First-principles data

## reaction CFClBr2(g) → CFClBr(g) + Br(g)
ωB97M-V//ωB97X-D3(BJ) results
remark: not checked against measurements
D_0: 2.48 eV

## O-precovered Ru(0001) (θ_O = 0.25 ML, hcp hollows, 2×2) with Cl adsorbed at 11.9 atoms/nm², reaction Cl(g) → Cl(surface), 1.01 nm² supercell
r2SCAN+rVV10 results
remark: this method missed its lab check; a rebuilt layer, which a real surface needn't reach
coverage-averaged reaction energy, 0 → this coverage: -2.76 eV